DFT results

Crystal, Symmetry, Case, Method, Remark, Formation energy [eV/atom]
cubic perovskite CaNbO3, Pm-3m, -, PBEsol, -, -2.81
Ni3RuY4, I4/mmm, -, mBEEF, doubtful: it includes the strain energy of another functional's geometry, -0.38
Ga4Pd, Ccce, -, LDA, doubtful: it includes the strain energy of another functional's geometry, -0.22
FeMnNi4Pd2, Pmm2, -, optPBE-vdW, doubtful: it includes the strain energy of another functional's geometry, -0.08
Co4NbTi5, P4/mmm, -, WC, doubtful: it includes the strain energy of another functional's geometry, -0.32
Ta3As4, I4/mmm, -, MACE-MPA-0 (machine-learned potential), -, -0.38
La3Pt2O7, I4/mmm, -, r2SCAN, -, -2.19
Pt4Sc5Sn, P4/mmm, -, HSE06, doubtful: it includes the strain energy of another functional's geometry, -1.22
MoRh8, I4/mmm, -, PBEsol, -, -0.13
As2CuIrLa2O2, P-4m2, -, BLYP, doubtful: it includes the strain energy of another functional's geometry, -1.83
ordered Hf0.75Zr0.25S2, R-3m, -, LDA, doubtful: it includes the strain energy of another functional's geometry, -1.79
In3Sn, P6_3/mmc, -, SCAN+rVV10, -, 0.05
Cu3LuP2, P-3m1, -, r2SCAN-L, -, -0.54
NiSn2Bi, P21/m, -, r2SCAN, doubtful: it includes the strain energy of another functional's geometry, 0.13
CoNi4Ru2, Imm2, -, r2SCAN, doubtful, 0.14
Ca3GaZn2, P-3m1, -, OFR2, doubtful: it includes the strain energy of another functional's geometry, -0.29
AsHgSbSi, I2_12_12_1, -, PBEsol, -, 0.09
Al4Cu3Ir, P4/mmm, -, optB88-vdW, doubtful: it includes the strain energy of another functional's geometry, -0.35
Ta3TeSe5, Cm, -, r2SCAN+D3(BJ), -, -0.83
Co6CrSn, P4/mmm, -, LDA, doubtful: it includes the strain energy of another functional's geometry, 0.01
MnCo2Al2Ga2, Fmm2, -, PBEsol, -, -0.36
Ba3Bi2Se7, I4/mmm, -, mBEEF, doubtful: it includes the strain energy of another functional's geometry, -1.11
Au3Ir3Mo2, Pmmn, -, SOGGA11, doubtful: it includes the strain energy of another functional's geometry, 0.02
InNiPdSb, P4mm, -, PBEsol, -, -0.19
InLaSe2, R3m, -, PET-OMAD-S (machine-learned potential), -, -1.23
AlC2Ta2Ti3, P3m1, -, PBEsol, -, -0.55
W3Zr, Immm, -, PET-OMAD-S (machine-learned potential), -, 0.09
Au7Mn2, P-31m, -, HSE06, not the ground state; doubtful: it includes the strain energy of another functional's geometry, -0.14
ordered In0.8Al0.2As0.2Sb0.8, R3m, -, TM, -, -0.05
Co3MoSi5, I-4m2, -, PBEsol, -, -0.50
Al2B2MoNb3, P3m1, -, MS-B86bl, -, -0.40
AuCa8Pd5Zn2, Fmm2, "Fmm2 chemical order, 50% hetero-pairs", HSE06, doubtful: it includes the strain energy of another functional's geometry, -0.64